First-principles data

When a neutral Pb-on-Th antisite in Rb2ThPbS4 in P2/m (32-atom cell) is calculated with DFT-HSE06 (remark: doubtful), the total magnetization of the cell is 2 Bohr magnetons.
When the (10-11) surface of Ca4Ag2Ga in R-3m (4.4 Å film) is calculated with DFT-HSE06, the work function Φ is 2.5 eV.